{"formula": "CsNaNpTe₃", "sg": "P2₁/m", "xc": "r2SCAN+rVV10", "average Bader volume of Cs [Å³]": 41.8, "average Bader volume of Na [Å³]": 10.2, "average Bader volume of Np [Å³]": 23.0, "average Bader volume of Te [Å³]": 52.2}
{"formula": "KAg₃Cl₄", "sg": "I-42m", "xc": "r2SCAN+rVV10", "average Bader volume of K [Å³]": 19.4, "average Bader volume of Ag [Å³]": 21.5, "average Bader volume of Cl [Å³]": 26.3}
{"formula": "CaBi₂TeO₈", "sg": "Cmmm", "xc": "r²SCAN", "average Bader volume of Ca [Å³]": 12.0, "average Bader volume of Bi [Å³]": 15.6, "average Bader volume of Te [Å³]": 8.9, "average Bader volume of O [Å³]": 14.8}
{"formula": "Ca₂Au₃Ga₄Al", "sg": "P-4m2", "xc": "r²SCAN", "average Bader volume of Ca [Å³]": 14.2, "average Bader volume of Au [Å³]": 27.7, "average Bader volume of Ga [Å³]": 18.7, "average Bader volume of Al [Å³]": 12.3}